Simulation summary

MACE-MPA-0 (machine-learned potential) gives ZnSiAs2 in P4/mmm (remark: doubtful: it relaxed to a cell whose proportions differ from the given one's by over 8%) a volume of 17.8 Å³/atom. DFT (PBEsol) gives Pt2CuAl in #123 a volume of 13.7 Å³/atom. DFT (PBEsol) gives CrMoC2 in #123 a volume of 9.4 Å³/atom. DFT (PBE) gives YSi2TaO8 in #82 a volume of 10.2 Å³/atom. PET-OMat-S (machine-learned potential) predicts that TaNbCN in R3m (-1% biaxial strain in the (10-10) plane) has a volume of 11.1 Å³/atom. SevenNet-0 (machine-learned potential) predicts that rosiaite-type nickel(II) antimonate has a volume of 11.8 Å³/atom. r2SCAN+rVV10 predicts that 1T-HfS2 in P-3m1 has a volume of 22.3 Å³/atom. PET-OMAD-S (machine-learned potential) predicts that Ti3GeO8 in #6 has a volume of 16.1 Å³/atom.